- TaW3Si8 (C2/m): GGA-PBEsol formation energy -0.46 eV/atom
- Rh10SnGe5 (Pm): GGA-PBEsol formation energy -0.49 eV/atom
- monoclinic Ga$_4$AlBAs$_4$Sb$_2$ (No. 8): HSE (remark: doubtful: it includes the strain energy of another functional's geometry) formation energy -0.27 eV/atom
- orthorhombic Yb$_3$Ag$_2$HgGe$_3$ (No. 46): GGA-PBEsol formation energy -0.57 eV/atom
- PbAs2O6 (P-31m): r²SCAN formation energy -1.45 eV/atom
- orthorhombic TaMoSi (No. 62): WC (remark: doubtful: it includes the strain energy of another functional's geometry) formation energy -0.49 eV/atom
- rhombohedral Hg$_4$PbTe$_5$ (No. 166): HSE (remark: doubtful: it includes the strain energy of another functional's geometry) formation energy -0.13 eV/atom
- Ba2AgAuIn (Pmmn): r²SCAN formation energy -0.56 eV/atom
- tetragonal Ru$_2$NiGe$_2$ (No. 107): GGA-PBEsol formation energy -0.16 eV/atom
- Zr6Pb2O (P-3m1): GGA-PBEsol formation energy -0.82 eV/atom
- kesterite Cu$_2$ZnSnSe$_4$ (No. 82): PBEsol+D3(BJ) formation energy -0.21 eV/atom [experimental value: formation enthalpy = -0.50773 eV/atom (298 K, calorimetry from elements)]
- rhombohedral Cu$_8$In$_3$Sn (No. 160): PET-MAD-S 1.6 (machine-learned potential) formation energy 0.02 eV/atom
- SrPb2Br6 (R-3m): rev-vdW-DF2 (remark: doubtful: it includes the strain energy of another functional's geometry) formation energy -1.55 eV/atom
- monoclinic Bi$_3$Sb$_2$S$_2$ (No. 12): BEEF-vdW formation energy -0.11 eV/atom
- HfZr2NbSe8 (P2/m): r²SCAN+rVV10 (remark: doubtful: it includes the strain energy of another functional's geometry) formation energy -1.39 eV/atom
- TiPt3S8 (P-3m1): HSE06+D3(BJ) (remark: doubtful: it includes the strain energy of another functional's geometry) formation energy -0.76 eV/atom
- MgAgHg2Te4 (Ama2): HSE formation energy -0.35 eV/atom
- monoclinic SnCdO$_2$ (No. 11): SevenNet-0 (machine-learned potential) formation energy -1.14 eV/atom
- trigonal Pb$_5$CdS$_3$Te$_3$ (No. 156): WC formation energy -0.42 eV/atom
- tetragonal Cu$_8$Sn (No. 139): r²SCAN formation energy 0.04 eV/atom
- trigonal W$_2$MoVTe$_8$ (No. 156): r²SCAN+rVV10 formation energy -0.22 eV/atom
- Pb3Nb2HfO9 (P-3m1): MACE-MPA-0 (machine-learned potential) formation energy -2.27 eV/atom
- FeAl6Ge2 (P-62m): optPBE-vdW formation energy -0.12 eV/atom
- TiCr2Co9 (P4/mmm): GGA-PBEsol formation energy -0.12 eV/atom